When a supported cluster of 5 zinc atoms on bare β-Si3N4(0001) (lowest-energy structure found, unreacted with the surface) is calculated with DFT-PBEsol (remark: the same calculation in r2SCAN+rVV10 missed its lab check; the surface is metastable, as it has a lower form), the E_form per atom (vs. bulk metal) is -0.34 eV, the E_b/n relative to isolated gas-phase atoms (positive = bound) is 1.92 eV and the splitting energy into 3-atom + 2-atom adsorbed clusters is -0.18 eV.